According to r2SCAN, trigonal Ga₃P₂As(112̄0) surface in P3m1 (7.8 Å film) (remark: doubtful: it includes the strain energy of another functional's geometry) has a surface energy of 0.8 J/m². According to PBE, hexagonal NbSi₂(0001) surface (4.4 Å film) has a surface energy of 2.1 J/m².